When Mg8RhBi2 in C2/m is calculated with r2SCAN, the Fermi-level density of states g(E_F) in the presence of SOC is 0.30 per eV per atom.